DFT results

Crystal & Symmetry & System & Method & Remark & Result \\
\hline
MgZrPd2 & P63/mmc, #194 & - & r²SCAN & - & D_calc 7.629 g cm⁻³; ⟨dNN⟩ 2.707 Å; lattice parameter a 4.391 Å; lattice constant c 8.560 Å; minimum Pd–neighbor distance d_min 2.648 Å \\
Ta5W4Co & P4/mmm, #123 & - & PBEsol & - & enthalpy of formation -0.10 eV atom⁻¹ \\
ordered Ga2SSe1.5Te0.5 & Pm, #6 & - & LDA & doubtful: it includes the strain energy of another functional's geometry & enthalpy of formation -0.49 eV atom⁻¹ \\
Si2C3 & C2/m & +1% uniaxial strain along [100] & r²SCAN & - & lattice parameter a 15.85 Å; unit cell dimension b 3.015 Å; lattice constant c 4.370 Å; D_calc 3.053 g cm⁻³; ⟨dNN⟩ 1.729 Å; minimum first-shell coordination distance d_min of C 1.605 Å \\
Na3Ag3As2 & R-3m, #166 & - & PET-OMat-S (machine-learned potential) & - & Hill-averaged shear modulus GH 9.64 GPa; Young's modulus (Voigt–Reuss–Hill average) 26.09 GPa; c11 51.15 GPa; c12 17.49 GPa; c13 19.61 GPa; c33 50.36 GPa \\
ZrTe & I41md, #109 & - & r²SCAN & doubtful & lattice constant c 13.27 Å \\
ZrS2I2 & P-1 & +1% biaxial strain in the (001) plane & SevenNet-0+D3(BJ) (machine-learned potential) & - & elastic strain energy 0.856 meV atom⁻¹; mean in-plane stress (negative in compression) 0.473 GPa \\
MgLuCu2 & P4/mmm, #123 & - & r²SCAN-L & - & average DOS within approximately ±0.2 eV of the Fermi level 0.487 states/eV per atom; ⟨vF⟩ 6.263 10⁵ m/s \\
Ca2Ag2CuNi7 & Pm, #6 & - & optB86b-vdW & doubtful: it includes the strain energy of another functional's geometry & enthalpy of formation -0.10 eV atom⁻¹ \\
NbS2H & R3m, #160 & - & LDA & - & calculated minimum direct band gap 1.843 eV \\
BaAuGa2 & Cmcm, #63 & - & HSE06 & - & volume 25.1 A^3/atom \\
ordered TiSnS3.5Se0.5 & P3m1, #156 & - & PET-OMAD-S+D3(BJ) (machine-learned potential) & - & Hill-averaged shear modulus GH 30.46 GPa; Young's modulus (Voigt–Reuss–Hill average) 75.78 GPa; c11 137.3 GPa; c12 34.94 GPa; c13 20.11 GPa; c33 59.42 GPa \\
Y2CoIn8 & P4/mmm, #123 & in the unit cell of Sc2CoIn8 & PBEsol & - & compression modulus 93 GPa \\
C26H10N4 & P-1, #2 & - & rVV10 & without LO-TO splitting & highest optical phonon frequency at Γ 3122 1/cm \\
HfZrMoTiO8 & P222, #16 & +1.6% uniaxial deformation along [010], cell otherwise fixed & PBEsol & - & largest local magnetic moment (spin contribution) 1.101 μ_B; elastic strain energy 2.903 meV atom⁻¹; uniaxial tensile stress (negative in compression) 5.403 GPa \\
CuFe5Se8 & F-43m, #216 & - & PBEsol & doubtful & enthalpy of formation -0.26 eV atom⁻¹ \\